{"compound": "Be3La2As4", "space_group": "P-6m2", "method": "AM05", "computed electronic band gap [eV]": 0.00}
{"compound": "WMo2Ni2", "space_group": "C2/m", "system": "(1 0 0)-oriented surface, t_film = 15.9 Å", "method": "GGA-PBE", "surface energy γ [J/m²]": 2.75}
{"compound": "theta-Al2O3", "system": "(1 0 0)-oriented surface, t_film = 11.6 Å", "experiment": "bulk Al2O3 (α, R-3c): band gap 8.8 eV (direct)", "method": "r²SCAN+D3(BJ)-ATM", "computed E_g (direct) [eV]": 5.469}
{"compound": "NbMo2", "space_group": "Fmmm", "method": "GGA-PBE", "unit cell dimension a [Å]": 3.201, "unit-cell edge length b [Å]": 4.559, "cell parameter along the c axis [Å]": 13.54}